Relaxed structures from a DFT study of Mn substituting for Ru at the coincidence interface of RuAl(110) with Si-terminated 3C-SiC(111)

They can include metastable forms and reference structures, such as a clean host or a free molecule. Learned potentials proposed many of the starting structures, and made any amorphous part.

A periodic cell (Al78C80MnRu77Si80, net moment 3.8 μB), relaxed in r2SCAN with the first 66 atoms held:
316
Lattice="-8.9482 8.4365 0 -5.9655 -12.6547 0 -0.5415 -0.1772 22.9711" pbc="T T T"
Si -8.289 -10.577 20.204
Si -5.266 -9.76 20.234
Si -10.53 -8.459 20.198
Si -4.512 -6.818 20.2
Si -12.781 -6.377 20.186
Si -9.772 -5.571 20.23
Si -6.78 -4.674 20.187
Si -14.988 -4.277 20.176
Si -3.815 -3.89 20.176
Si -11.979 -3.455 20.225
Si -9.026 -2.583 20.207
Si -6.049 -1.75 20.206
Si -3.044 -0.958 20.249
Si -11.249 -0.465 20.199
Si -8.294 0.38 20.213
Si -5.274 1.254 20.211
Si -10.504 2.497 20.154
Si -7.533 3.328 20.23
Si -9.776 5.386 20.202
Si -7.515 -7.658 20.253
C -7.003 -9.369 20.807
C -9.242 -7.257 20.842
C -3.278 -5.556 20.793
C -11.516 -5.171 20.834
C -8.513 -4.281 20.769
C -5.529 -3.414 20.829
C -2.553 -2.675 20.818
C -10.742 -2.168 20.755
C -12.961 -0.067 20.777
C -10.011 0.809 20.804
C -7.011 1.589 20.839
C -9.258 3.713 20.79
C -6.299 4.602 20.774
C -8.579 6.693 20.828
C -6.235 -6.356 20.936
C -13.73 -3.068 20.883
C -7.768 -1.312 20.882
C -4.812 -0.457 20.858
C -1.851 0.372 20.894
C -4.04 2.533 20.858
Ru -6.372 -0.106 22.499
Ru -6.388 -4.475 22.636
Ru -15.377 -4.432 22.608
Ru -3.488 -0.151 22.619
Ru -9.481 -8.559 22.699
Ru -6.478 -8.618 22.744
Ru -3.326 -4.41 22.695
Ru -9.369 -4.341 22.678
Ru -9.439 -0.077 22.74
Al -11.008 1.851 22.734
Al -10.937 -6.439 22.801
Ru -12.351 -4.352 22.76
Al -4.968 -2.362 22.795
Al -2.024 -2.256 22.817
Al -10.909 -2.214 22.808
Al -7.884 -2.237 22.832
Al -7.847 1.945 22.787
Ru -6.439 4.141 22.818
Al -7.944 6.161 22.79
Al -7.885 -10.7 22.891
Al -7.975 -6.51 22.857
Al -4.991 -6.472 22.894
Al -13.923 -2.303 22.874
Ru -12.575 -0.149 22.872
Al -4.851 2.02 22.853
Ru -9.382 3.953 22.886
Al -7.363 -4.178 1.832
Al -4.385 -4.196 1.839
Ru -5.877 -2.078 1.835
Al -7.383 0.035 1.843
Al -4.413 0.026 1.847
Ru -8.899 2.192 1.82
Ru -8.88 6.329 1.835
Ru -5.9 -10.539 1.91
Al -10.316 -8.406 1.904
Al -7.409 -8.405 1.864
Ru -11.854 -6.299 1.897
Ru -8.893 -6.265 1.89
Ru -5.913 -6.296 1.93
Al -13.344 -4.196 1.884
Al -10.398 -4.165 1.91
Ru -11.866 -2.052 1.888
Ru -8.866 -2.081 1.86
Ru -2.929 -2.059 1.864
Al -10.326 0.028 1.907
Al -1.395 0.008 1.883
Ru -11.862 2.115 1.907
Ru -5.877 2.134 1.854
Ru -2.892 2.106 1.904
Al -4.472 -8.411 1.987
Al -10.452 4.265 1.958
Al -7.348 4.256 1.991
Ru -5.918 0.034 3.925
Al -7.37 -10.533 4.04
Ru -8.857 -8.412 3.989
Ru -5.918 -8.414 4.023
Al -10.365 -6.294 4.008
Al -7.388 -6.288 4.014
Al -4.401 -6.299 4.039
Ru -14.811 -4.201 3.963
Ru -11.87 -4.189 3.999
Ru -8.869 -4.174 3.967
Ru -5.877 -4.179 3.963
Ru -2.936 -4.179 4.014
Al -13.34 -2.068 4.027
Al -10.373 -2.066 3.998
Al -7.375 -2.074 3.986
Al -4.391 -2.064 4.006
Al -1.421 -2.077 4.012
Ru -11.85 0.045 4.016
Ru -8.867 0.048 3.979
Ru -2.9 0.023 3.977
Al -10.361 2.15 4.019
Al -4.395 2.132 4.009
Al -7.411 2.155 3.984
Ru -5.869 4.245 3.995
Ru -8.9 4.252 4.004
Al -7.396 6.34 4.001
Al -4.467 0.033 5.96
Al -1.333 0.031 6.008
Ru -5.861 -10.512 6.149
Al -10.36 -8.408 6.076
Al -7.371 -8.418 6.11
Al -4.393 -8.39 6.115
Ru -11.869 -6.284 6.102
Ru -8.858 -6.289 6.1
Ru -5.892 -6.292 6.146
Al -13.366 -4.186 6.112
Al -10.361 -4.176 6.06
Al -7.381 -4.174 6.051
Al -4.386 -4.173 6.122
Ru -11.852 -2.063 6.149
Ru -8.883 -2.059 6.093
Ru -5.876 -2.088 6.099
Al -10.364 0.05 6.106
Al -7.367 0.038 6.087
Ru -5.915 2.147 6.086
Al -10.386 4.273 6.129
Al -7.392 4.252 6.066
Ru -2.893 -2 6.229
Ru -2.904 2.066 6.174
Ru -11.85 2.169 6.154
Ru -8.886 2.16 6.152
Ru -8.875 6.346 6.151
Ru -8.88 -4.178 8.139
Al -7.378 -2.063 8.124
Mn -2.924 0.074 8.115
Al -4.506 2.246 8.142
Al -7.293 -10.436 8.203
Ru -8.867 -8.41 8.161
Al -10.343 -6.29 8.154
Ru -14.939 -4.225 8.25
Ru -11.842 -4.18 8.177
Ru -5.93 -4.241 8.193
Al -10.366 -2.036 8.245
Ru -5.727 0.013 8.169
Ru -8.853 0.061 8.2
Al -7.344 2.135 8.246
Ru -8.845 4.256 8.24
Ru -5.932 4.31 8.167
Ru -5.866 -8.339 8.255
Al -7.418 -6.312 8.274
Al -4.389 -6.275 8.293
Ru -2.89 -4.176 8.298
Al -4.404 -2.174 8.266
Al -13.316 -2.059 8.286
Ru -11.857 0.095 8.25
Al -10.349 2.155 8.323
Al -7.404 6.406 8.289
Al -1.383 -2.138 8.371
Al -10.369 -8.456 10.119
Al -7.428 -8.484 10.186
Al -7.503 -4.209 10.183
Al -4.528 -4.215 10.175
Al -13.258 -4.112 10.181
Al -10.296 -4.071 10.197
Al -10.375 0.076 10.239
Al -7.255 0.061 10.169
Ru -2.9 2.019 10.195
Al -10.229 4.19 10.242
Al -7.343 4.277 10.217
Al -4.406 -8.432 10.29
Ru -5.969 -2.099 10.259
Ru -8.795 -2.041 10.305
Al -1.469 0.001 10.312
Ru -5.88 -10.528 10.364
Ru -11.795 -6.299 10.354
Ru -9.044 -6.302 10.374
Al -4.442 -0.096 10.368
Ru -5.77 2.122 10.369
Ru -11.798 -2.053 10.456
Ru -8.768 2.073 10.535
Ru -11.958 2.22 10.646
Ru -6.066 -6.287 10.816
Ru -8.813 6.536 10.785
Ru -2.882 -2.372 10.907
Si -8.345 -10.563 12.546
Si -10.407 2.392 12.536
Si -5.373 -9.778 12.583
Si -7.612 -7.587 12.643
Si -4.517 -6.837 12.611
Si -12.746 -6.395 12.558
Si -9.758 -5.523 12.579
Si -15.012 -4.21 12.638
Si -12.005 -3.306 12.614
Si -9.05 -2.548 12.628
Si -6.079 -1.67 12.581
Si -11.327 -0.595 12.636
Si -5.376 1.322 12.637
Si -7.614 3.234 12.618
Si -10.592 -8.504 12.675
Si -6.794 -4.639 12.679
Si -3.861 -3.801 12.669
Si -3.125 -0.804 12.723
Si -8.345 0.469 12.653
Si -9.825 5.417 12.674
C -3.288 -5.526 13.145
C -6.298 -6.366 13.2
C -11.521 -5.072 13.194
C -2.596 -2.54 13.242
C -8.536 6.704 13.178
C -7.099 -9.297 13.253
C -9.332 -7.22 13.296
C -8.532 -4.25 13.284
C -5.565 -3.382 13.297
C -13.76 -2.997 13.306
C -7.801 -1.259 13.27
C -4.85 -0.398 13.289
C -13.052 -0.086 13.273
C -1.835 0.411 13.28
C -10.087 0.729 13.31
C -4.078 2.5 13.339
C -9.324 3.745 13.299
C -6.363 4.569 13.262
C -10.74 -2.182 13.406
C -7.078 1.637 13.396
Si -3.305 -5.55 15.111
Si -11.526 -5.1 15.123
Si -8.547 6.695 15.138
Si -7.075 -9.31 15.152
Si -9.302 -7.217 15.183
Si -6.296 -6.379 15.151
Si -8.541 -4.254 15.169
Si -5.568 -3.402 15.173
Si -13.768 -2.995 15.175
Si -2.602 -2.559 15.172
Si -10.768 -2.164 15.231
Si -7.803 -1.286 15.168
Si -4.833 -0.426 15.18
Si -13.032 -0.067 15.159
Si -1.837 0.4 15.172
Si -10.052 0.768 15.179
Si -7.063 1.648 15.227
Si -4.07 2.5 15.201
Si -9.309 3.743 15.171
Si -6.328 4.585 15.157
C -5.044 -5.116 15.738
C -6.556 -11.001 15.791
C -8.786 -8.895 15.826
C -5.811 -8.066 15.784
C -11.043 -6.792 15.773
C -8.029 -5.957 15.777
C -13.272 -4.701 15.761
C -10.275 -3.868 15.818
C -7.293 -2.99 15.796
C -4.32 -2.134 15.788
C -12.519 -1.746 15.813
C -1.335 -1.313 15.764
C -9.523 -0.898 15.832
C -6.552 -0.043 15.835
C -3.563 0.801 15.82
C -11.787 1.208 15.771
C -8.813 2.054 15.806
C -5.809 2.914 15.822
C -11.048 4.174 15.756
C -8.06 5.009 15.777
Si -6.55 -11.001 17.682
Si -8.781 -8.891 17.709
Si -5.797 -8.071 17.693
Si -11.034 -6.796 17.674
Si -8.028 -5.962 17.686
Si -5.047 -5.122 17.652
Si -13.263 -4.695 17.666
Si -10.273 -3.86 17.705
Si -7.29 -2.995 17.683
Si -4.315 -2.152 17.687
Si -12.508 -1.742 17.696
Si -1.333 -1.323 17.681
Si -9.523 -0.891 17.698
Si -6.547 -0.038 17.711
Si -3.562 0.801 17.705
Si -11.773 1.205 17.666
Si -8.789 2.053 17.686
Si -5.8 2.92 17.695
Si -11.037 4.165 17.662
Si -8.049 5.001 17.679
C -8.279 -10.596 18.323
C -5.289 -9.771 18.32
C -10.518 -8.475 18.302
C -7.514 -7.636 18.339
C -4.554 -6.802 18.299
C -12.778 -6.382 18.293
C -9.77 -5.555 18.32
C -6.773 -4.699 18.288
C -15.007 -4.267 18.29
C -3.818 -3.851 18.277
C -12.019 -3.446 18.313
C -9.011 -2.586 18.315
C -6.04 -1.735 18.323
C -3.066 -0.901 18.336
C -11.258 -0.475 18.293
C -8.279 0.367 18.325
C -5.288 1.229 18.327
C -10.528 2.471 18.274
C -7.536 3.307 18.314
C -9.783 5.42 18.291

A periodic cell (Al78C80MnRu77Si80, net moment 3.9 μB), relaxed in r2SCAN with the first 66 atoms held:
316
Lattice="-8.9482 8.4365 0 -5.9655 -12.6547 0 -0.5415 -0.1772 22.9711" pbc="T T T"
Si -8.289 -10.577 20.204
Si -5.266 -9.76 20.234
Si -10.53 -8.459 20.198
Si -4.512 -6.818 20.2
Si -12.781 -6.377 20.186
Si -9.772 -5.571 20.23
Si -6.78 -4.674 20.187
Si -14.988 -4.277 20.176
Si -3.815 -3.89 20.176
Si -11.979 -3.455 20.225
Si -9.026 -2.583 20.207
Si -6.049 -1.75 20.206
Si -3.044 -0.958 20.249
Si -11.249 -0.465 20.199
Si -8.294 0.38 20.213
Si -5.274 1.254 20.211
Si -10.504 2.497 20.154
Si -7.533 3.328 20.23
Si -9.776 5.386 20.202
Si -7.515 -7.658 20.253
C -7.003 -9.369 20.807
C -9.242 -7.257 20.842
C -3.278 -5.556 20.793
C -11.516 -5.171 20.834
C -8.513 -4.281 20.769
C -5.529 -3.414 20.829
C -2.553 -2.675 20.818
C -10.742 -2.168 20.755
C -12.961 -0.067 20.777
C -10.011 0.809 20.804
C -7.011 1.589 20.839
C -9.258 3.713 20.79
C -6.299 4.602 20.774
C -8.579 6.693 20.828
C -6.235 -6.356 20.936
C -13.73 -3.068 20.883
C -7.768 -1.312 20.882
C -4.812 -0.457 20.858
C -1.851 0.372 20.894
C -4.04 2.533 20.858
Ru -6.372 -0.106 22.499
Ru -6.388 -4.475 22.636
Ru -15.377 -4.432 22.608
Ru -3.488 -0.151 22.619
Ru -9.481 -8.559 22.699
Ru -6.478 -8.618 22.744
Ru -3.326 -4.41 22.695
Ru -9.369 -4.341 22.678
Ru -9.439 -0.077 22.74
Al -11.008 1.851 22.734
Al -10.937 -6.439 22.801
Ru -12.351 -4.352 22.76
Al -4.968 -2.362 22.795
Al -2.024 -2.256 22.817
Al -10.909 -2.214 22.808
Al -7.884 -2.237 22.832
Al -7.847 1.945 22.787
Ru -6.439 4.141 22.818
Al -7.944 6.161 22.79
Al -7.885 -10.7 22.891
Al -7.975 -6.51 22.857
Al -4.991 -6.472 22.894
Al -13.923 -2.303 22.874
Ru -12.575 -0.149 22.872
Al -4.851 2.02 22.853
Ru -9.382 3.953 22.886
Al -7.362 -4.185 1.817
Al -4.391 -4.206 1.836
Ru -5.881 -2.085 1.836
Al -4.424 0.02 1.848
Ru -8.901 2.182 1.819
Ru -8.887 6.32 1.836
Ru -5.905 -10.547 1.911
Al -10.325 -8.41 1.908
Al -7.414 -8.41 1.866
Ru -11.861 -6.306 1.896
Ru -8.899 -6.272 1.892
Ru -5.917 -6.305 1.93
Al -13.358 -4.204 1.897
Al -10.408 -4.17 1.908
Ru -11.873 -2.057 1.888
Ru -8.87 -2.086 1.859
Ru -2.937 -2.066 1.863
Al -10.333 0.019 1.908
Al -7.377 0.028 1.861
Al -1.408 0 1.873
Ru -11.867 2.102 1.907
Ru -5.88 2.129 1.856
Ru -2.898 2.097 1.905
Al -4.476 -8.422 1.989
Al -7.351 4.25 1.992
Al -10.455 4.253 1.955
Ru -8.853 -4.189 3.94
Al -7.377 -10.536 4.034
Ru -8.871 -8.424 3.987
Ru -5.921 -8.428 4.025
Al -10.382 -6.302 4.018
Al -7.394 -6.309 4.016
Al -4.411 -6.318 4.041
Ru -14.87 -4.213 3.969
Ru -11.882 -4.197 3.994
Ru -5.893 -4.19 3.963
Ru -2.951 -4.202 4.003
Al -13.357 -2.089 4.046
Al -10.386 -2.083 4.002
Al -7.385 -2.074 3.985
Al -4.401 -2.084 4.004
Al -1.438 -2.1 3.997
Ru -11.864 0.025 4.025
Ru -8.881 0.035 3.977
Ru -5.897 0.02 3.958
Ru -2.916 0.012 3.984
Al -10.372 2.132 4.015
Al -7.416 2.135 3.978
Al -4.41 2.126 4.005
Ru -8.903 4.238 4.002
Ru -5.886 4.239 4.005
Al -7.404 6.342 4.007
Al -13.435 -4.199 6.029
Al -10.313 -4.2 5.975
Al -10.372 -8.416 6.081
Al -7.389 -8.432 6.111
Al -4.408 -8.428 6.124
Ru -8.866 -6.312 6.101
Ru -5.905 -6.315 6.148
Al -7.401 -4.195 6.062
Al -4.413 -4.207 6.114
Ru -8.9 -2.079 6.092
Ru -5.892 -2.103 6.099
Al -10.384 0.019 6.111
Al -7.394 0.018 6.073
Al -4.404 0.007 6.072
Al -1.43 0.007 6.108
Ru -8.896 2.141 6.144
Ru -5.929 2.126 6.079
Ru -2.913 2.103 6.107
Al -10.395 4.233 6.113
Al -7.406 4.252 6.072
Ru -8.909 6.334 6.136
Ru -5.901 -10.531 6.17
Ru -11.884 -6.237 6.175
Ru -11.867 -2.148 6.215
Ru -2.908 -2.1 6.153
Ru -11.865 2.137 6.153
Mn -11.835 -4.202 8.127
Ru -8.984 -4.2 8.148
Al -7.418 -2.095 8.126
Al -4.444 2.114 8.097
Ru -8.874 -8.462 8.181
Al -10.305 -6.394 8.156
Ru -14.808 -4.23 8.226
Ru -5.949 -4.25 8.199
Al -4.401 -2.137 8.235
Ru -5.872 -0.009 8.153
Ru -2.928 -0.032 8.249
Ru -8.87 0.065 8.202
Al -7.363 2.13 8.243
Ru -8.889 4.233 8.232
Ru -5.937 4.252 8.155
Al -7.398 -10.56 8.251
Ru -5.914 -8.37 8.257
Al -7.441 -6.324 8.276
Al -4.423 -6.3 8.296
Ru -2.915 -4.199 8.273
Al -1.424 -2.101 8.338
Al -13.383 -2.023 8.296
Al -10.338 -1.987 8.257
Ru -11.884 0.075 8.259
Al -10.377 2.136 8.323
Al -7.468 6.309 8.271
Al -10.437 -8.382 10.112
Al -7.441 -8.51 10.207
Al -7.521 -4.217 10.168
Al -4.514 -4.212 10.161
Al -13.33 -4.118 10.224
Al -1.474 0.039 10.25
Al -10.396 0.058 10.24
Al -7.277 0.055 10.191
Al -10.274 4.198 10.228
Al -7.36 4.253 10.199
Al -4.438 -8.449 10.289
Ru -11.868 -6.218 10.267
Al -10.265 -4.084 10.284
Ru -5.993 -2.121 10.256
Ru -8.816 -2.046 10.311
Al -4.449 -0.151 10.278
Ru -5.708 2.091 10.326
Ru -3.031 2.1 10.349
Ru -5.903 -10.551 10.386
Ru -9.05 -6.311 10.392
Ru -11.826 -2.127 10.416
Ru -8.777 2.075 10.536
Ru -11.965 2.191 10.64
Ru -8.83 6.468 10.724
Ru -6.08 -6.292 10.818
Ru -2.901 -2.29 10.837
Si -12.721 -6.374 12.531
Si -10.395 2.409 12.531
Si -8.288 -10.538 12.601
Si -5.365 -9.77 12.594
Si -4.504 -6.825 12.604
Si -9.746 -5.507 12.597
Si -15.003 -4.176 12.619
Si -3.848 -3.776 12.648
Si -11.994 -3.295 12.62
Si -9.036 -2.538 12.636
Si -6.069 -1.654 12.576
Si -11.306 -0.567 12.644
Si -5.349 1.327 12.625
Si -7.61 3.249 12.608
Si -10.558 -8.509 12.67
Si -7.586 -7.576 12.656
Si -6.783 -4.625 12.675
Si -3.117 -0.775 12.7
Si -8.332 0.485 12.655
Si -9.798 5.438 12.66
C -3.276 -5.505 13.13
C -6.28 -6.348 13.202
C -11.505 -5.058 13.204
C -2.579 -2.518 13.209
C -6.34 4.582 13.232
C -8.515 6.731 13.159
C -7.07 -9.272 13.292
C -9.314 -7.211 13.289
C -8.517 -4.239 13.295
C -5.552 -3.367 13.288
C -13.743 -2.983 13.319
C -7.791 -1.246 13.273
C -4.839 -0.388 13.289
C -13.037 -0.074 13.271
C -1.818 0.423 13.288
C -10.072 0.75 13.317
C -4.055 2.505 13.348
C -9.313 3.764 13.297
C -10.731 -2.164 13.402
C -7.056 1.654 13.383
Si -3.296 -5.538 15.104
Si -11.516 -5.089 15.126
Si -6.314 4.596 15.14
Si -8.533 6.709 15.126
Si -7.059 -9.296 15.176
Si -9.291 -7.208 15.184
Si -6.284 -6.368 15.154
Si -8.529 -4.245 15.175
Si -5.557 -3.391 15.167
Si -13.756 -2.986 15.182
Si -2.592 -2.548 15.158
Si -10.758 -2.152 15.231
Si -7.793 -1.275 15.169
Si -4.824 -0.418 15.175
Si -13.02 -0.057 15.161
Si -1.825 0.408 15.177
Si -10.04 0.781 15.183
Si -7.049 1.659 15.218
Si -4.057 2.506 15.211
Si -9.298 3.755 15.165
C -5.034 -5.105 15.735
C -11.04 4.186 15.748
C -6.545 -10.994 15.799
C -8.776 -8.885 15.833
C -5.795 -8.052 15.793
C -11.033 -6.784 15.769
C -8.019 -5.95 15.778
C -13.261 -4.692 15.766
C -10.264 -3.857 15.82
C -7.281 -2.98 15.796
C -4.309 -2.126 15.782
C -12.508 -1.735 15.817
C -1.324 -1.307 15.758
C -9.514 -0.887 15.833
C -6.543 -0.031 15.833
C -3.553 0.807 15.823
C -11.778 1.221 15.768
C -8.799 2.066 15.803
C -5.798 2.925 15.816
C -8.046 5.02 15.765
Si -6.544 -10.997 17.686
Si -8.776 -8.885 17.714
Si -5.789 -8.063 17.698
Si -11.028 -6.792 17.672
Si -8.022 -5.957 17.688
Si -5.04 -5.115 17.651
Si -13.257 -4.69 17.667
Si -10.267 -3.853 17.705
Si -7.283 -2.989 17.683
Si -4.308 -2.147 17.683
Si -12.502 -1.735 17.698
Si -1.326 -1.32 17.678
Si -9.517 -0.884 17.698
Si -6.541 -0.031 17.709
Si -3.556 0.805 17.706
Si -11.767 1.212 17.665
Si -8.782 2.06 17.683
Si -5.794 2.926 17.692
Si -11.031 4.171 17.657
Si -8.041 5.007 17.672
C -8.274 -10.592 18.324
C -5.284 -9.766 18.322
C -10.514 -8.47 18.303
C -7.508 -7.631 18.341
C -4.547 -6.795 18.301
C -12.772 -6.378 18.292
C -9.766 -5.55 18.319
C -6.768 -4.694 18.287
C -15.003 -4.264 18.291
C -3.812 -3.846 18.276
C -12.014 -3.441 18.314
C -9.005 -2.58 18.315
C -6.034 -1.729 18.321
C -3.06 -0.898 18.335
C -11.252 -0.469 18.293
C -8.274 0.373 18.324
C -5.283 1.234 18.326
C -10.522 2.477 18.271
C -7.53 3.313 18.311
C -9.776 5.423 18.287
